Calculated properties

r2SCAN+rVV10 run on Bi2 Na3 Sc1 Te6 [C2/m, #12] finished: shortest Sc–Te distance = 2.96 Å, shortest Bi–Te distance = 3.12 Å, shortest Na–Te distance = 3.18 Å
r2SCAN+rVV10 run on TlScI4 [C2/m] finished: shortest Sc–I distance = 2.85 Å, shortest Tl–I distance = 3.43 Å
r2SCAN+rVV10 run on Na1 Se8 Tl2 U3 [R3m, #160] finished: shortest U–Se distance = 2.78 Å, shortest Na–Se distance = 2.92 Å, shortest Tl–Se distance = 3.00 Å
r2SCAN+rVV10 run on C8H12I2N4Se2 [P-1, #2] finished: shortest H–N distance = 1.03 Å, shortest C–H distance = 1.08 Å, shortest C–N distance = 1.34 Å, shortest C–Se distance = 1.89 Å, shortest H–I distance = 2.49 Å
DFT-r2SCAN run on Cr1 Hf2 Ni1 [P4/mmm, #123] finished: shortest Hf–Ni distance = 2.75 Å, shortest Hf–Cr distance = 2.79 Å
DFT-r2SCAN run on Cu2 In1 Zr2 [P42/mnm, #136] finished: Cu–Cu nearest-neighbor distance = 2.51 Å, shortest Zr–Cu distance = 2.69 Å, shortest Cu–In distance = 2.88 Å
r2SCAN+U run on Cs1 F7 Pu2 [Cmmm, #65] finished: shortest Pu–F distance = 2.29 Å, shortest Cs–F distance = 3.22 Å
r2SCAN+rVV10 run on C7H6N2S [P21/m, #11] finished: shortest H–N distance = 1.02 Å, shortest C–H distance = 1.08 Å, shortest C–N distance = 1.36 Å, shortest C–S distance = 1.69 Å
DFT-r2SCAN run on PrAu2Si2 [I4/mmm] finished: Si–Si nearest-neighbor distance = 2.35 Å, shortest Au–Si distance = 2.57 Å, shortest Pr–Si distance = 3.28 Å
DFT-r2SCAN run on Ga1 Ru1 V2 [Immm, #71] finished: shortest V–Ru distance = 2.56 Å, shortest Ru–Ga distance = 2.57 Å
r2SCAN+rVV10 run on Bi6 Ir1 Pd1 [R-3, #148] finished: shortest Ir–Bi distance = 2.72 Å, shortest Pd–Bi distance = 2.80 Å
DFT-r2SCAN run on As3 Co1 Mn3 Ru2 [Amm2, #38] finished: shortest Co–As distance = 2.32 Å, shortest Ru–As distance = 2.44 Å, shortest Mn–As distance = 2.58 Å
DFT-r2SCAN run on Ag3 Sn1 [Pmm2, #25] finished: Ag–Ag nearest-neighbor distance = 2.90 Å, shortest Ag–Sn distance = 2.94 Å
DFT-r2SCAN run on hexagonal barium titanium trisulfide [P63/mmc, #194] finished: shortest Ti–S distance = 2.43 Å, shortest Ba–S distance = 3.39 Å
DFT-r2SCAN run on Ge1 Mg1 O4 Zn1 [Imma, #74] finished: shortest Ge–O distance = 1.78 Å, shortest Mg–O distance = 2.07 Å, shortest Zn–O distance = 2.09 Å
DFT-r2SCAN run on Cr1 Fe4 [Fmmm, #69] finished: Cr–Cr nearest-neighbor distance = 2.46 Å, Fe–Fe nearest-neighbor distance = 2.46 Å
DFT-r2SCAN run on K3CaHAs2O8 [C2/m] finished: shortest H–O distance = 1.21 Å, shortest As–O distance = 1.68 Å, shortest Ca–O distance = 2.31 Å, shortest K–O distance = 2.65 Å
r2SCAN+rVV10 run on Ba1 Sc1 Se2 [R-3m, #166] finished: shortest Sc–Se distance = 2.78 Å, shortest Ba–Se distance = 3.21 Å
DFT-r2SCAN run on Ga1 Ir1 Li2 [F-43m, #216] finished: shortest Li–Ga distance = 2.57 Å, shortest Li–Ir distance = 2.57 Å, Li–Li nearest-neighbor distance = 2.57 Å
r2SCAN+rVV10 run on LiTl2AgS4 [I-4] finished: shortest Li–S distance = 2.42 Å, shortest Ag–S distance = 2.53 Å, shortest Tl–S distance = 2.54 Å
DFT-r2SCAN run on LaNiAuSi2 [I-4m2] finished: Si–Si nearest-neighbor distance = 2.43 Å, shortest Au–Si distance = 2.48 Å, shortest Ni–Si distance = 2.48 Å, shortest La–Si distance = 3.23 Å
DFT-r2SCAN run on K3 O8 Ta1 Ti2 [P-3m1, #164] finished: shortest Ti–O distance = 1.69 Å, shortest Ta–O distance = 1.99 Å, shortest K–O distance = 2.52 Å
DFT-r2SCAN run on Ir4 Ti1 Zn3 [I4/mmm, #139] finished: shortest Ir–Zn distance = 2.59 Å, shortest Ti–Ir distance = 2.63 Å
DFT-r2SCAN run on O11 Ra1 Ta2 V2 [R-3m, #166] finished: shortest V–O distance = 1.65 Å, shortest Ta–O distance = 1.90 Å, shortest Ra–O distance = 2.92 Å